First-principles data

formula, symmetry, system, functional, remark, result
RhAl, Pm-3m, "Li on Rh's site, rich limits set by the pure elements or spontaneous vacancies, ignoring other compounds", optB86b-vdW on r²SCAN geometries, not checked against measurements, "solution energy of Li under Rh-rich conditions, relative to bulk Li 1.49 eV; solution energy of Li under Al-rich conditions, relative to bulk Li -0.24 eV"
V2AlC, P63/mmc, Bi on C's site, r2SCAN, not checked against measurements, "Bi impurity formation energy, referenced to bulk Bi and diamond 10.70 eV"
V2N, "P-31m, #162", Sb interstitial, r2SCAN, not checked against measurements, solution energy of Sb relative to bulk Sb 7.16 eV
ScAl, "Pm-3m, #221", "B interstitial, most favorable position, B surrounded by 2 Al and 4 Sc atoms, supplied by B2H6 decomposition with H2 evolution", PBEsol on rescaled r²SCAN geometries, not checked against measurements, solution energy without ZPE correction 1.15 eV; solution energy including r2SCAN zero-point energy 0.83 eV
Os, "P63/mmc, #194", "F interstitial, most favorable position, F 4-fold coordinated by Os, with respect to F in gaseous F2", RPBE on rescaled r²SCAN geometries, not checked against measurements, solution energy without ZPE correction 5.40 eV; solution energy including r2SCAN zero-point energy 5.48 eV
Ti2AlC, "P63/mmc, #194", "N interstitial, most favorable position, N surrounded by 3 Al and 2 Ti atoms, supplied by NH3 decomposition with H2 evolution", r²SCAN+rVV10 on rescaled r²SCAN geometries, not checked against measurements, solution energy without ZPE correction -0.59 eV; solution energy including r2SCAN zero-point energy -1.02 eV
Ge atom dissolved interstitially in amorphous Ru50Zr50, -, "atom relaxed after insertion at the largest voids, unweighted mean over sites", RPBE on r²SCAN geometries, not checked against measurements; a learned potential made the glass, solution energy referenced to bulk Ge -0.99 eV; E_sol at the TS of the minimum-barrier hop (vs. bulk Ge) 0.10 eV
NbAl3, "I4/mmm, #139", "substitutional Ru on the Nb site, rich limits from the elemental reference phases or the onset of spontaneous vacancy formation, neglecting secondary compound phases", r2SCAN, not checked against measurements, "solution energy of Ru under Nb-rich conditions, relative to bulk Ru 0.67 eV; solution energy of Ru under Al-rich conditions, relative to bulk Ru -1.25 eV"
TiAlN2, "I41/amd, #141", "one P atom captured by the Ti monovacancy, P coordinated by 3 N, one Al_Ti antisite, vacancy formation included, P from PH3 releasing H2, removed Ti referenced to elemental Ti", r2SCAN, not checked against measurements, solution energy without ZPE correction 6.38 eV; ZPE-corrected solution energy 6.22 eV
Mo atom dissolved interstitially in amorphous ZrSiO4, -, "charge +2, Fermi level at the gap centre, ⟨lowest-energy site⟩ averaged over the simulation cells", HSE06 on r²SCAN geometries, not checked against measurements; a learned potential made the glass, solution energy referenced to the isolated Mo atom -4.44 eV
OsAl, Pm-3m, Sb on Os's site, RPBE on r²SCAN geometries, not checked against measurements, "defect formation energy of dissolved Sb, chemical potentials fixed by bulk Sb and bulk Os 1.78 eV"
HfC, Fm-3m, interstitial In, RPBE on r²SCAN geometries, not checked against measurements; it pushes an atom of C off its site, solution energy of In relative to bulk In 9.70 eV
MoP, P-6m2, "Cl trapped at a vacancy of Mo, Cl next to 2 Mo and 6 P, including the vacancy's formation, Cl taken from HCl with release of H2, removed Mo referred to the pure element", RPBE on rescaled r²SCAN geometries, not checked against measurements, solution energy without ZPE correction 6.16 eV; solution energy including r2SCAN zero-point energy 6.17 eV
ZrSi2, "Cmcm, #63", "substitutional Rh on the Si site, energetically preferred site among the inequivalent ones", optB86b-vdW on r²SCAN geometries, not checked against measurements, "defect formation energy of dissolved Rh, chemical potentials fixed by bulk Rh and bulk Si -0.35 eV"
Fe atom dissolved interstitially in amorphous HfO2, -, "charge +1, Fermi level at the gap centre, ⟨lowest-energy site⟩ averaged over the simulation cells", DD-PBE0 on r²SCAN geometries, not checked against measurements; a learned potential made the glass; the glass settled further in some cells, solution energy referenced to the isolated Fe atom -2.96 eV
Ni3Si, Pm-3m, "Zn on Ni's site, rich limits set by the pure elements or spontaneous vacancies, ignoring other compounds", RPBE on r²SCAN geometries, not checked against measurements, "solution energy of Zn under Ni-rich conditions, relative to bulk Zn 0.40 eV; solution energy of Zn under Si-rich conditions, relative to bulk Zn -0.17 eV"